Simulation summary

Task: estimate the r²SCAN result for Fe2ThGe2 in I4/mmm (non-spin-polarized).
Answer: formation energy -0.29 eV per atom

Task: estimate the r²SCAN result for TlSbS2 in P-1.
Answer: bulk modulus 22 GPa

Q: What does r²SCAN give for Cr5O8 in R-3m?
A: The density is 4.79 g/cm³, the energy above competing phases is 157 meV/atom, the cohesive energy is 5.31 eV/atom and the states at Fermi level is 0.12 per eV per atom.

Task: estimate the r²SCAN result for MnVBO4 in Pnma.
Answer: volume 9.8 Å³ per atom

Task: estimate the r²SCAN result for ordered In0.75Ga0.25P in Pmn2_1.
Answer: formation energy -0.40 eV per atom

Task: estimate the G₀W₀@r²SCAN result for BeLiBO3 in Cc.
Answer: calculated excess of the least direct gap over the band gap by G0W0, before the exciton 0.26 eV

Q: What does r²SCAN give for Np2Cs2O7 in C2/m?
A: The calculated least direct gap is 1.19 eV.

In the lab, HfO2 (phase not stated) shows a smallest direct gap of 5.9 eV.
Q: What does GGA-PBE give for HfO2 in P-62m?
A: The calculated least direct gap is 2.18 eV.